DFT results

Q: What does PBEsol give for ordered In<sub>0.5</sub>Al<sub>0.5</sub>Sb (P-4m2, tetragonal) (biaxially strained by +0.8% in the (001) plane) (remark: without LO-TO splitting)?
A: The highest phonon wavenumber at q = 0 (without LO–TO splitting) is 312 cm⁻¹.

Task: estimate the r2SCAN result for VTiCN (R3m) (at 5 GPa).
Answer: calculated band gap E<sub>g</sub> 0.00 eV